Simulation summary

## OsCuO3 (space group R-3)
PET-OMat-S (machine-learned potential) results
remark: doubtful: it relaxed to a cell whose proportions differ from the given one's by over 8%; without LO-TO splitting
highest-frequency Γ mode without LO–TO splitting: 554 1/cm

## Pb8Te3SeH8 (space group #12)
PET-OMat-S (machine-learned potential) results
remark: without LO-TO splitting
highest-frequency Γ mode without LO–TO splitting: 846 1/cm

## PdAuAg2 (space group P-3m1)
DFT-PBEsol results
remark: without LO-TO splitting
highest-frequency Γ mode without LO–TO splitting: 217 1/cm

## Cs2HfF4Br2 (space group C2/m)
DFT-PBEsol results
remark: without LO-TO splitting
highest-frequency Γ mode without LO–TO splitting: 573 1/cm

## MgPb2S3 (space group #139)
MACE-MPA-0 (machine-learned potential) results
remark: without LO-TO splitting
highest-frequency Γ mode without LO–TO splitting: 304 1/cm

## Zn4Ag4ScYSr2 (space group #12)
PET-OMat-S (machine-learned potential) results
remark: without LO-TO splitting
highest-frequency Γ mode without LO–TO splitting: 181 1/cm

## Mg4Ir3 (space group #166)
PET-OMat-S (machine-learned potential) results
remark: doubtful: it relaxed to a cell whose proportions differ from the given one's by over 8%; without LO-TO splitting
highest-frequency Γ mode without LO–TO splitting: 324 1/cm

## InBN2 (space group #164)
DFT (LDA) results
remark: without LO-TO splitting
highest-frequency Γ mode without LO–TO splitting: 1514 1/cm

## Hf3TaCu4 (space group P4/mmm)
MACE-MPA-0 (machine-learned potential) results
remark: without LO-TO splitting
highest-frequency Γ mode without LO–TO splitting: 138 1/cm

## TmNiGe (space group P63/mmc)
SevenNet-l3i5 (machine-learned potential) results
remark: without LO-TO splitting
highest-frequency Γ mode without LO–TO splitting: 227 1/cm

## SrCrFeP2 (space group I-4m2)
hybrid DFT (HSE06) results
remark: doubtful; without LO-TO splitting
highest-frequency Γ mode without LO–TO splitting: 354 1/cm

## Pd2NiSn (space group P4/nmm)
hybrid DFT (HSE06) results
remark: without LO-TO splitting
highest-frequency Γ mode without LO–TO splitting: 227 1/cm

## C10H6B2F4N4 (space group #12), under 4 GPa
r2SCAN+D3(BJ) results
remark: without LO-TO splitting
highest-frequency Γ mode without LO–TO splitting: 3513 1/cm

## SnSrAg2Se4 (space group #121)
DFT-PBEsol results
remark: without LO-TO splitting
highest-frequency Γ mode without LO–TO splitting: 231 1/cm

## NbLiTe2 (space group #194)
DFT (r2SCAN) results
remark: without LO-TO splitting
highest-frequency Γ mode without LO–TO splitting: 341 1/cm

## Co4MgIn3 (space group P4/mmm)
DFT-PBEsol results
remark: without LO-TO splitting
highest-frequency Γ mode without LO–TO splitting: 327 1/cm